According to GGA-PBE, BaPt2 in Fd-3m has a density of 13.49 g/cm³, a cohesive energy of 5.09 eV/atom and a states at Fermi level of 0.56 per eV per atom.
At the r²SCAN+rVV10 level, LiGeBr3 in R-3 shows a volume of 26.5 Å³/atom.
At the r²SCAN level, SmF3 in Pnma (remark: 4f levels left out) shows a calculated least direct gap of 8.72 eV.
According to r²SCAN, rhombohedral Ba4Pd11Cd2H2 in R-3m has a volume of 19.9 Å³/atom.
At the r²SCAN+rVV10 level, the (10-1) surface of Ba2IrPtGa2 in P21 shows a surface energy of 0.79 J/m2.
At the r²SCAN level, TbRhSn in P-62m shows a volume of 21.0 Å³/atom.
At the HSE level, rhombohedral NaLaTe2 in R-3m shows a calculated band gap of 2.02 eV.
At the r²SCAN+rVV10 level, trigonal CsCaPO4 in P31c shows a density of 3.38 g/cm³, an energy above competing phases of 69 meV/atom and a cohesive energy of 5.40 eV/atom.
At the r²SCAN+rVV10 level, Sc2O2Se in P-3m1 shows a density of 4.70 g/cm³, an energy above competing phases of 11 meV/atom and a cohesive energy of 6.64 eV/atom.
At the r²SCAN+rVV10 level, a (100)-oriented monoclinic Cs2CuHSe2 surface in C2/m (alternative slab cut) shows a surface energy of 0.15 J/m2.
According to r²SCAN+rVV10, a (210)-oriented cubic RbPaO3 surface in Pm-3m has a surface energy of 1.31 J/m2.
At the r²SCAN level, La3MgAlS7 in P63 shows a formation energy of -2.16 eV/atom.
At the DFT code (PBEsol) level, Al2O3: the α-Al2O3(0001) surface with 2 Cl and 2 H added, structure 0ad92d shows an energy from the start of -1.59 eV.
According to GGA-PBEsol, −2%-strained GaIn3As3P has an energy above the binaries of 33.9 meV per atom.
According to r²SCAN, orthorhombic Gd2Pt in Pnma has a density of 10.97 g/cm³, an energy above competing phases of 10 meV/atom, a cohesive energy of 5.49 eV/atom and a states at Fermi level of 0.85 per eV per atom.
At the r²SCAN solubilities by mass action, with pair-diffusion equations level, 60 nm Ge with [P] = 2×10¹⁹ cm⁻³ on a background of [Ga] = 1×10¹⁸ cm⁻³ (anneal: 633 °C, 10000 s) shows an active dopant at the surface of 1.77 10¹⁹ cm⁻³.
According to DD-r²SCANH with spin-orbit coupling, monoclinic CaSbO2I in P21/m has a calculated band gap of 4.21 eV.
According to r²SCAN, Ti5Sn3C3 in R3m has a volume of 15.0 Å³/atom.
At the GGA-PBE level, Al on Al(100) at −2% strain, at 385 K and 100 ML/s shows a terrace barrier of 0.508 eV and a descent barrier of 0.563 eV.
At the r²SCAN level, hexagonal Tl3PO4 in P63 shows a calculated least direct gap of 3.17 eV.
At the HSE level, lone Ti in ZrO2 at Δμ(O) = −3 eV (remark: Fermi level 2 eV below the conduction edge) shows a formation energy of 0.410 eV.
At the HSE06+D3 level, triclinic BiSb3O4F12 in P1 shows a calculated band gap of 3.50 eV.
At the r²SCAN level, layered LiRhO2 shows a formation energy of -1.43 eV/atom.
At the r²SCAN level, monoclinic Na7Lu8AuS16 in C2 shows a formation energy of -2.00 eV/atom.
According to r²SCAN+D4, tetragonal PaCBr in P4/nmm has a volume of 21.1 Å³/atom.
At the r²SCAN level, cubic Tl3TaSe4 in I-43m shows an electronic permittivity by r2SCAN of 7.25.
At the r²SCAN+rVV10 level, L12 PtAu3 shows a formation energy of 0.03 eV/atom.
According to r²SCAN, orthorhombic Er2Ni2Ga in Immm has a formation energy of -0.61 eV/atom.
At the TASK level, orthorhombic ThNF in Pnma shows a calculated excess of the least direct gap over the band gap in TASK of 0.51 eV.
At the r²SCAN+rVV10 level, orthorhombic MoPt in Pmma shows a magnetic moment of 0.00 μB/atom.
According to VASP (PBEsol), silicon–germanium with 5% germanium content, grown at 700 °C and doped with indium to 10^16.1 atoms/cm³ (remark: in holes, at the solubility limit) has a log10 of the doping limit per cm³ of 16.31.
At the r²SCAN+rVV10 level, monoclinic Tl2SnCl4F2 in C2/m shows a magnetic moment of 0.00 μB/atom.